LiSr2CuAs2 in P-6m2 was studied in GGA-PBEsol, where its volume equals 22.3 Å3/atom.
Within GGA-PBEsol, orthorhombic TiSi<sub>3</sub>C<sub>4</sub> in No. 38 (+2% (001) biaxial strain) (remark: without LO-TO splitting) is found to have a maximum zone-center phonon frequency (no LO-TO splitting) of 784 cm⁻¹.
Ca2BiSbO6 in R3 was studied in r2SCAN+D4, where its effective mass of electrons equals 0.68 m₀.
In the lab, V2O5 (Pmmn) shows a band gap of 2.2 eV. Within optPBE-vdW, shcherbinaite (divanadium pentoxide) is found to have a calculated E<sub>gap</sub> of 1.77 eV.
Within LDA+SOC, tetragonal AlNi<sub>4</sub>Ru<sub>2</sub>Ge<sub>5</sub> in No. 139 is found to have a calculated E<sub>gap</sub> of 0.00 eV.
Within DFT-LDA, rhombohedral TiAl<sub>2</sub>ZnO<sub>6</sub> in No. 146 is found to have a formation enthalpy of -3.02 eV/atom.
Mg2LaBiO6 in R-3 was studied in HISS, where its volume equals 13.4 Å3/atom.
Within DFT-LDA, cubic NiAgV<sub>6</sub> in No. 200 is found to have a formation enthalpy of 0.06 eV/atom.
tetragonal CuRh<sub>2</sub>ScB in No. 123 was studied in GGA-PBEsol, where its elastic stiffness c33 equals 343.4 GPa, its elastic stiffness c44 equals 5.62 GPa and its polycrystalline Poisson's ratio ν (Hill average) equals 0.392.
Within r2SCAN-L, BaCaSi4 in P-3m1 is found to have a formation enthalpy of -0.38 eV/atom.
tetragonal PdPtFe<sub>2</sub> in No. 123 (+0.8% (001) biaxial strain) was studied in SevenNet-l3i5 (machine-learned potential) (remark: without LO-TO splitting), where its maximum zone-center phonon frequency (no LO-TO splitting) equals 205 cm⁻¹.
Within GGA-PBEsol, tetragonal NiZnHf in No. 107 is found to have an orientationally averaged ρλ figure of merit of 17.87 10⁻¹⁶ Ω m², a product of resistivity and electron mean free path in the ab plane of 15.62 10⁻¹⁶ Ω m², a bulk resistivity × MFP, c direction of 25.12 10⁻¹⁶ Ω m², a polycrystalline Poisson's ratio ν (Hill average) of 0.380, a polycrystalline longitudinal sound velocity of 4.190 km s⁻¹ and a polycrystalline shear wave velocity of 1.843 km s⁻¹.